Calculated properties

crystal	symmetry	case	theory	result
magnesium oxide (MgO)	-	(110) slab, 9.0 Å slab	DFT-PBE	average nearest-neighbor distance 2.048 Å; distance between the top and bottom atomic planes of the slab 7.428 Å; minimum nearest-neighbour distance 2.017 Å
(100) Ga2 Pt2 Y1 surface	I4/mmm, tetragonal	6.2 Å slab	DFT-PBE	average nearest-neighbor distance 2.624 Å; distance between the top and bottom atomic planes of the slab 4.667 Å; minimum nearest-neighbour distance 2.472 Å
(110) rock-salt zinc oxide surface	Fm3̄m, cubic	4.5 Å slab	DFT-PBEsol	average nearest-neighbor distance 2.080 Å; distance between the top and bottom atomic planes of the slab 2.880 Å; minimum nearest-neighbour distance 2.076 Å
(101̄0) C1 N1 Ti2 surface	R3̄m, rhombohedral	5.2 Å slab	DFT-PBE	average nearest-neighbor distance 1.953 Å; distance between the top and bottom atomic planes of the slab 4.168 Å; minimum nearest-neighbour distance 1.927 Å
(112̄0) hexagonal close-packed yttrium surface	-	5.4 Å slab	DFT-PBEsol	average nearest-neighbor distance 3.363 Å; distance between the top and bottom atomic planes of the slab 3.421 Å; minimum nearest-neighbour distance 3.363 Å
Hf2PS2Cl	Pm	sheet, 2 layers	PBE+D3(BJ)	average nearest-neighbor distance 2.533 Å; vertical height h between the lowest and highest atoms 8.789 Å; mean spacing of neighbouring layers 5.783 Å
Mo1 S1 Se1	P3̄m1, trigonal	sheet, 3 monolayers	r²SCAN+D3(BJ)	average nearest-neighbor distance 2.446 Å; vertical height h between the lowest and highest atoms 15.84 Å; mean spacing of neighbouring layers 6.285 Å
Mo1 O5 Sn1	P2₁/m, monoclinic	sheet, 2 monolayers	rev-vdW-DF2	average nearest-neighbor distance 1.877 Å; vertical height h between the lowest and highest atoms 14.62 Å; mean spacing of neighbouring layers 7.086 Å
aluminum arsenide (AlAs)	-	(110) slab, 8.0 Å slab	DFT-r2SCAN	average nearest-neighbor distance 2.429 Å; distance between the top and bottom atomic planes of the slab 6.476 Å; minimum nearest-neighbour distance 2.419 Å
(100) Co2 Ge2 Y1 surface	I4/mmm, tetragonal	5.9 Å slab	DFT-PBEsol	average nearest-neighbor distance 2.401 Å; distance between the top and bottom atomic planes of the slab 4.142 Å; minimum nearest-neighbour distance 2.220 Å
(112̄0) ordered Cd₀.₂Hg₀.₂Zn₀.₆S surface	R3m, rhombohedral	3.9 Å slab	DFT-PBEsol	average nearest-neighbor distance 2.282 Å; distance between the top and bottom atomic planes of the slab 2.702 Å; minimum nearest-neighbour distance 2.238 Å
(0001) β-molybdenum disilicide surface	-	4.4 Å slab	DFT-PBE	average nearest-neighbor distance 2.517 Å; distance between the top and bottom atomic planes of the slab 2.196 Å; minimum nearest-neighbour distance 2.517 Å